First-principles data

When O substituting for N (site 1 of 2) in Hf5C2N3 in C2/m (1 in 9) is calculated with DFT-PBE, the DOS within ~0.4 eV of E_F is 0.234 states/eV per atom.
We ran DFT (r2SCAN) on Ba2TiNbS6 in P-3m1 (remark: doubtful: the average over energy may be far from the value at the Fermi level itself, and can even change the other way) and found that its DOS within ~0.4 eV of E_F is 0.112 states/eV per atom.